Computed values

IrC (P6$_3$/mmc, #194) (on the lattice of IrB) was studied in PBEsol, where its minimum optical phonon frequency ω$_{min}$ at the Γ point (imaginary modes negative) equals -856.5 cm⁻¹.